[HSE06] K2ZrSi3O9 (P63/m): computed least direct gap = 6.85 eV, computed band gap with spin-orbit coupling = 6.68 eV
[HSE06] NaScSnO4 (Pmc21): computed least direct gap = 4.66 eV, density = 5.00 g/cm³, energy above competing phases = 6 meV/atom
[r²SCAN+U] BiMnInO5 (Pbam): computed least direct gap = 1.53 eV
[HSE06] 10H-ZnS (P63mc): computed least direct gap = 3.29 eV, density = 4.05 g/cm³, energy above competing phases = -604 meV/atom; vs measured: ZnS (zinc blende, F-43m): band gap = 3.68 eV (direct, bulk); ZnS (α, wurtzite, P63mc): density = 4.08 g/cm³